Calculated properties

Within harmonic transition-state theory on optB88-vdW//rev-vdW-DF2, CH3CH2CH2(ads) → CH3CH2CH(ads) + H(ads) on tetragonal MoSi2(110) (Mo/Si termination) (remark: the same calculation in rev-vdW-DF2 missed its lab check on barriers) is found to have a log10 of the forward rate constant in s⁻¹ (200 °C) of 7.3, a log10 of the forward rate constant in s⁻¹ (300 °C) of 8.3, a log10 of the forward rate constant in s⁻¹ (400 °C) of 9.1 and a log10 of the backward rate constant in s⁻¹ (300 °C, per site at unit coverages) of 7.0.
A nearest-neighbor Si_Zn–Cu_Zn pair in ZnO (minimum-energy configuration at every charge state) was studied in HSE06 (remark: a doubtful electronic state; it may have changed its form; not checked against measurements), where its transition level above the valence band top at -2% biaxial strain in the (001) plane (+2/+1) equals 1.786 eV.
the reaction SiH3N(CH3)2* → SiH2N(CH3)2* + H* on Ni/Si-terminated NiSi(111) precovered with 7.8 Ni per nm² (1.16 nm² cell) was studied in harmonic transition-state theory on optB88-vdW//rev-vdW-DF2 (remark: the same calculation in rev-vdW-DF2 missed its lab check on clean surfaces' barriers; may be too fast, as any rise to the separated fragments isn't counted), where its log10 of the reaction probability per collision from the gas (300 °C) equals 0.0.
Interstitial Ti next to a vacancy of Ni in NiSi2 (Fm-3m) (in a hole beside the vacant site) was studied in r²SCAN + defect scattering theory (remark: not checked against measurements; the real crystal may never be dilute in its defects), where its residual resistivity in the dilute limit equals 22.3 μΩ cm per at.%.
Within transition-state theory on r²SCAN+rVV10, the reaction O-H* + Ti(C5Me5)(OMe)3 → O-Ti(C5Me5)(OMe)2* + MeOH (first ligand exchange) on α-Al2O3(0001) hydroxylated to 15.3 bridging OH/nm² (in-plane supercell area of 1.37 nm²) (remark: this method missed its lab check on barriers) is found to have a log10 of the rate constant of crossing the barrier in s⁻¹ (from the adsorbed state, 100 °C) of -4.3, a log10 of the rate constant of crossing the barrier in s⁻¹ (from the adsorbed state, 200 °C) of -0.8, a log10 of the rate constant of crossing the barrier in s⁻¹ (from the adsorbed state, 300 °C) of 1.6 and a log10 of the rate constant of crossing the barrier in s⁻¹ (from the adsorbed state, 400 °C) of 3.2.
Within r²SCAN+rVV10, the reaction H(surface) + 1/2 F2(g) → F(surface) + 1/2 H2(g) on H-terminated 4H-SiC(000-1) (one H per top C) with 6.1 H per nm² replaced by F (surface area of 0.98 nm² per cell) (remark: this method missed its lab check on metals; a rebuilt layer, which a real surface needn't reach; on the hexagonally stacked one of this polytype's two terraces) is found to have a mean reaction energy (from zero up to this coverage) of -2.27 eV.
The reaction Co(NMe2)* + Cl* + HNMe2(g) → Co(NMe2)2* + HCl(g) at a top Co atom (originally bonded to 5 Cl) on (10-14)-oriented CoCl2 surface (surface area of 1.49 nm² per cell) was studied in r²SCAN+rVV10 (remark: not checked against measurements), where its reaction energy of the ligand's uptake equals 0.84 eV.
A Si atom (bonded to N and 3 C) of intact adsorbed SiMe3(NMe2) on bare GaN(10-10) (coverage 1.01 per nm²) was studied in r²SCAN ΔSCF on r²SCAN+rVV10 geometries (remark: not checked against measurements; at best metastable, as a reacted form is lower), where its core-level Si 2p3/2 binding-energy shift (relative to Si bonded to N and 3 C in gaseous SiMe3(NMe2)) equals 0.32 eV, its initial-state part of the Si 2p3/2 shift (relative to Si bonded to N and 3 C in gaseous SiMe3(NMe2)) equals 1.53 eV and its final-state (screening) part of the Si 2p3/2 shift (relative to Si bonded to N and 3 C in gaseous SiMe3(NMe2)) equals -1.21 eV.
Within HSE06-D3(BJ)//r²SCAN+rVV10, the etch step (*Ge)3GeCl + Cl2(g) → (*Ge)2GeCl2 + *GeCl (Cl2 breaking the Ge-Ge back bond) on Ge(111), with one H on each top Ge atom (1.25 nm² cell) (remark: not checked against measurements) is found to have an adsorption energy before reaction (negative if bound) of -0.28 eV.
Within HSE06 on r²SCAN geometries, heavily silicon-doped BP (F-43m, 2.7×10²¹ dopant atoms/cm³ on 6.25% of the boron sites) (neutral dopants in a periodic supercell, undoped r2SCAN lattice parameters, without SOC) (remark: not checked against measurements) is found to have a number of free electrons per dopant of 1 and a calculated band gap of the undoped host of 1.962 eV.
Within a mean-field microkinetic model on RPBE//rev-vdW-DF2 (worse than guessing on published processes), Cu growth on Cu(111) by thermal ALD with alternating pulses of Cu(acac)2 and O2 (doses: 10 Pa for 2 s then 100 Pa for 10 s, with 5 s purges, acac: acetylacetonate) (remark: this model missed its lab check; the growth of metal is probably false, as such processes give oxides; the precursor already loosens a ligand as it lands; the model has no sink for the precursor's carbon, so any that stays limits growth; saturation is unsure, as dense layers rebuild the surface; no growth of Cu, with solid Cu2O favoured; that may be false, as this functional puts deposition too far uphill) is found to have a net Cu growth per cycle (100 °C) of 0.00 atoms/nm², a net Cu growth per cycle (200 °C) of 0.00 atoms/nm² and a net Cu growth per cycle (300 °C) of 0.00 atoms/nm².
germanium-doped AlAs (F-43m) with a dopant concentration of 6.8×10²⁰ atoms/cm³ (3.12% of the aluminum replaced) (neutral dopants in a periodic supercell, undoped r2SCAN lattice parameters, without SOC) was studied in r2SCAN (remark: not checked against measurements), where its calculated change in the band gap on doping (between the host-like band edges) equals -0.006 eV.
Within r2SCAN, antimony segregated at the Mo(001)∥TiN(001) coincidence interface (solute on an Mo site 1.8 Å from the interface, one per 0.79 nm², 8:9 cell match, 45° rotation, TiN strain -0.7% and -0.7%) (remark: not checked against measurements; an idealized interface, with no sites tried inside the TiN) is found to have a segregation energy from a substitutional site in bulk Mo (negative if bound) of -1.55 eV.
WOCl4* → WCl4* + O* over Si-terminated tetragonal WSi2(112) in the presence of 4.8 CH3 per nm² (in-plane cell area 1.24 nm²) was studied in r²SCAN+rVV10//rev-vdW-DF2 (remark: the same calculation in rev-vdW-DF2 missed its lab check on clean surfaces' barriers), where its energy of the transition state relative to the gas-phase reactant equals 0.18 eV.
the gas-phase protolysis RuClF(CO)3 + HF → RuF2(CO)3 + HCl was studied in ωB97X-D3(BJ), where its Ru-Cl distance (reacting bond in the first reactant) equals 2.30 Å, its Ru-Cl Mayer bond order (reacting bond in the first reactant) equals 0.96, its Hirshfeld charge on the Ru in the first reactant equals 0.45 e, its H-F distance (reacting bond in the second reactant) equals 0.93 Å and its H-F Mayer bond order (reacting bond in the second reactant) equals 0.97.
Cd on In's site next to Cd on In's site in zinc-blende InP (F-43m) (charge -1, spin 1/2, about C2v symmetry, nucleus: P with 4 In at 2.56 to 2.57 Å, 8.34 Å from the atom with the most spin, mean of 2 alike) was studied in HSE06 (remark: probably depends on the cell's size), where its net spin on the atom (in its Voronoi cell) equals 0.026 electrons, its net s spin on the atom (in its PAW sphere) equals 0.001 electrons and its net p spin on the atom (in its PAW sphere) equals 0.016 electrons.